compound; system; functional; remark; Gibbs adsorption energy within the harmonic approximation at 200 °C and 10 Pa [eV]; Gibbs adsorption energy within the harmonic approximation at 300 °C and 10 Pa [eV]; Gibbs adsorption energy within the harmonic approximation at 400 °C and 10 Pa [eV]
CH3N(CH3)CH2CH2NCH2 on the Al-terminated (10-11) surface of Ni2Al3; -; RPBE//rev-vdW-DF2; the same calculation in rev-vdW-DF2 missed its lab check on binding energies; -0.12; 0.21; 0.53
CHCCCH adsorbed on Rh(100); -; r2SCAN+rVV10//rev-vdW-DF2; the same calculation in rev-vdW-DF2 missed its lab check on binding energies; -4.23; -3.95; -3.66
CH3C(CH2)CH3 on aluminum-terminated D0₂₃-structured ZrAl3(110); -; rev-vdW-DF2; this method missed its lab check on binding energies; 0.42; 0.69; 0.95
AlCpCl2 adsorbed on Al-terminated NiAl(100); -; optB88-vdW//rev-vdW-DF2; "the same calculation in rev-vdW-DF2 missed its lab check on binding energies; an adsorbate's ring lies on the surface, and has nearly left its metal; some starts fell apart, so it may be short-lived"; -1.97; -1.66; -1.36
HN(CH3)2 adsorbed on the (010) surface of NiSi with mixed Ni/Si termination (lattice parameters b < a < c); -; optB88-vdW//rev-vdW-DF2; the same calculation in rev-vdW-DF2 missed its lab check on binding energies; -0.12; 0.14; 0.40
Al(hfac)Cl2 adsorbed on Al/Cu-terminated θ-CuAl2(101); hfac: hexafluoroacetylacetonate; optB88-vdW//rev-vdW-DF2; "the same calculation in rev-vdW-DF2 missed its lab check on binding energies; the surface itself rearranges"; -0.49; -0.19; 0.11
SiCl3CH3/MoSi2(110) (tetragonal phase, Mo/Si-terminated); -; r2SCAN+rVV10//rev-vdW-DF2; the same calculation in rev-vdW-DF2 missed its lab check on binding energies; -0.29; -0.03; 0.22
CH3NH2 adsorbed on Si/Ti-terminated Ti5Si3(0001); -; r2SCAN+rVV10//rev-vdW-DF2; "the same calculation in rev-vdW-DF2 missed its lab check on binding energies; run without spin, with rev-vdW-DF2's change with spin added; the program warned about an electronic state"; -0.28; -0.04; 0.20